Task: estimate the HSE06 hybrid DFT result for ReNi2 [Cmcm, No. 63] (remark: without LO-TO splitting).
Answer: ω_max(Γ) 283 cm⁻¹

Q: What does DFT (PBEsol) give for InAlTe2 [C2/m] (remark: without LO-TO splitting)?
A: The ω_max(Γ) is 350 cm⁻¹.

Q: What does SCAN+rVV10 give for K4SiGeSb4 [I222, No. 23]?
A: The formation energy per atom is -0.3 eV/atom.

Q: What does PET-MAD-S 1.6+D3(BJ) (machine-learned potential) give for SrGa2S4 [I422]?
A: The C44 is 26.10 GPa, the Voigt-Reuss-Hill Poisson ratio ν_VRH is 0.240, the longitudinal wave velocity of the polycrystalline aggregate is 4.607 km/s, the polycrystalline transverse sound velocity is 2.694 km/s and the elastic-constant Debye temperature TD is 312.1 K.

Task: estimate the r2SCAN meta-GGA result for Lu4SnC2Sb [P-6m2, No. 187] (same cell size and shape as Sc4SnC2Sb).
Answer: average nearest-neighbour interatomic distance 2.516 Å and average nearest-neighbor distance at the 3-coordinate Lu site 2.335 Å

Q: What does HSE06 hybrid DFT give for Au4Cu [I4/mmm, No. 139]?
A: The formation energy per atom is 0.0 eV/atom.

Task: estimate the TPSS result for InP [P42/mnm, No. 136].
Answer: total energy per atom referenced to the zinc-blende (B3) structure 57.28 meV per atom

Task: estimate the DFT (PBEsol) result for Si2GeSn [P3m1, No. 156] (under 1.5 GPa pressure).
Answer: D(E) averaged from about 0.2 eV below to about 0.2 eV above EF 0.157 states/eV per atom and average vF 3.969 10⁵ m/s

Q: What does SevenNet-l3i5+D3(BJ) (machine-learned potential) give for Cd3SeSTe [C2221, No. 20]?
A: The formation energy per atom is -0.5 eV/atom.

Q: What does RS-DDH+SOC give for MgAg2SiS4 [I-42m]?
A: The computed minimum direct energy gap is 2.981 eV.

Task: estimate the DFT (PBEsol) result for AgLaCu [P4/nmm, No. 129].
Answer: D(E) averaged from about 0.2 eV below to about 0.2 eV above EF 0.957 states/eV per atom, shear modulus (VRH average) 18.18 GPa, Young's modulus E in the Hill approximation 49.36 GPa, C11 72.48 GPa, C12 44.37 GPa and C13 51.41 GPa

Task: estimate the DFT (PBEsol) result for Sc2SiTe [R-3m, No. 166] ((10-10)-plane biaxial strain: -1%).
Answer: atomic volume 22 Å3/atom

Q: What does DFT (PBEsol) give for B4 MgSe (+1.5% biaxial strain in (11-20), no Poisson relaxation) (remark: without LO-TO splitting)?
A: The ω_max(Γ) is 279 cm⁻¹.

Q: What does rSCAN give for Sr2CaO3 [P-3m1, No. 164] ((0001)-plane biaxial strain: -0.5%)?
A: The E_strain is 0.570 meV per atom and the avg. in-plane stress (+ = tension) is -1.024 GPa.

Q: What does HSE06 hybrid DFT give for FeC4O4 [Ibam]?
A: The computed minimum direct energy gap is 3.261 eV.

Task: estimate the HSE06 hybrid DFT result for AlCo2Ga [Fm-3m, No. 225].
Answer: D(E) averaged from about 0.2 eV below to about 0.2 eV above EF 0.236 states/eV per atom and average vF 4.095 10⁵ m/s

Q: What does PET-OMat-S (machine-learned potential) give for ScHfIr2 [I4/mmm, No. 139]?
A: The lowest zone-center optical phonon frequency (negative if imaginary) is 99.22 cm⁻¹.

Q: What does PET-OMat-S (machine-learned potential) give for LaPtGe3 [I4mm]?
A: The atomic volume is 21 Å3/atom.

Q: What does TASK give for Be2ZnCdSe4 [Pc, No. 7]?
A: The computed minimum direct energy gap is 3.679 eV.

Task: estimate the r2SCAN-L result for Co2RhAl [P4/mmm, No. 123].
Answer: D(E) averaged from about 0.2 eV below to about 0.2 eV above EF 0.987 states/eV per atom, average vF 2.367 10⁵ m/s, spin polarization around the Fermi energy -67.05 % and maximum atom-resolved spin moment 1.719 μB

Task: estimate the HSE06 hybrid DFT result for MgZnPbSnS4 [P2/m, No. 10] (remark: doubtful: it includes the strain energy of another functional's geometry).
Answer: enthalpy of mixing ΔH_mix from the P2/m end members Mg2PbSnS4 and Zn2PbSnS4 3.939 meV per atom

Q: What does DFT (PBEsol) give for Sr2ZnO2Br2 [C2/m, No. 12]?
A: The lowest zone-center optical phonon frequency (negative if imaginary) is 60.47 cm⁻¹, the ε∞ (isotropic average) is 3.885 and the mean long-wavelength refractive index is 1.971.

Task: estimate the PET-OMat-S (machine-learned potential) result for Mg2Zn3S3Te2 [R3m, No. 160] (under uniaxial strain of -1% in the [1-100] direction).
Answer: lowest zone-center optical phonon frequency (negative if imaginary) 23.33 cm⁻¹

Q: What does DFT (PBEsol) give for CaPtTe [I41md]?
A: The atomic volume is 24 Å3/atom.